## Na5CaSnSb in P-6m2
derived from G0W0 from r2SCAN (with r2SCAN's spin-orbit coupling added) results
theoretical G0W0+SOC band-gap mismatch relative to a target of 0.8 eV: 0.02 eV